Computed values

crystal  space group  theory  remark  net spin moment [μB per atom]
Y2ThNi2  C2/m  r²SCAN  -  0.13
TiO2  I4/mmm  r²SCAN  -  0.00
trigonal NaB3As  P-3m1  r²SCAN  -  0.00
tetragonal V8Ru3Pd  P4/mmm  r²SCAN  -  0.22
NdTe3  P21/m  r²SCAN+D4  4f moments left out  0.00
Cu5Te4  R-3m  r²SCAN+rVV10  -  0.00
trigonal ScAlTeS2  P-3m1  HSE06+D3  -  0.00
cubic Mn4GaSe8  F-43m  r²SCAN+rVV10  -  1.15
monoclinic BiSiAsO5  P2_1  r²SCAN  -  0.00
tetragonal SrIn2Ta2O7  I4/mmm  r²SCAN+rVV10  -  0.00
rhombohedral La2YPt2  R-3  r²SCAN  -  0.00
triclinic Cd14O(BO3)8  P1  r²SCAN  -  0.00
K9HC13O(OH)8  P-1  r²SCAN  -  0.00
rhombohedral Ti3Ru4Sb2  R3m  r²SCAN  -  0.00
orthorhombic KLiBa2B12Se2  C222_1  r²SCAN  -  0.00
triclinic Li3Ba3CuZnGe2SiS12  P1  r²SCAN  -  0.00